Computed values

Compound & Symmetry & Functional & Result \\
\hline
SnPd$_{7}$Sb$_{2}$ & I4/mmm, tetragonal & r2SCAN & field gradient Vzz (Sn) -2.21 ×10²¹ V/m²; field gradient's asymmetry (Sn) 0.00; field gradient Vzz (Sb) -8.64 ×10²¹ V/m²; field gradient's asymmetry (Sb) 0.00; quadrupole coupling size (Sb) 113 MHz; highest NQR line (Sb) 34.0 MHz \\
Rh$_{5}$Ru & P4/mmm, tetragonal & r2SCAN & unscreened plasma energy of free electrons 8.37 eV; least unscreened plasma energy over polarisations 7.28 eV; lowest plasmon 9.31 eV; plasmonic quality −ε1/ε2 at 633 nm 1.1; sunlight absorbed by an opaque piece 17 %; daylight through a 10 nm film 9 % \\
PtC$_{10}$N$_{2}$H$_{10}$Cl$_{2}$ & P$\bar{1}$, triclinic & r2SCAN+rVV10 shifted to the HSE06 gap & refractive index at 589 nm (at 37° from b) 1.71; refractive index at 589 nm (at 37° from c) 1.99; refractive index at 589 nm (at 52° from a) 2.06 \\
La2MgGa7 & P-4m2 & r2SCAN & states at the Fermi level per eV per atom of its element (La 5d) 0.88; states at the Fermi level per eV per atom of its element (La 4f) 0.19; states at the Fermi level per eV per atom of its element (Ga 4s) 0.10; states at the Fermi level per eV per atom of its element (Ga 4p) 0.24 \\